Computed values

PBEsol on r2SCAN geometries gives vacancy-mediated migration of tungsten in NiSi in Pnma (substitutional on the Ni site, paired with a Ni vacancy, b < a < c setting) (remark: not checked against measurements; activation energies built on it missed their lab check) an E_m along [010] of 1.99 eV, an upper bound on the migration barrier for three-dimensional diffusion of 2.60 eV and a maximum saddle-point energy of the dopant-moving jumps, with the lowest dopant–vacancy pair as zero of 1.87 eV.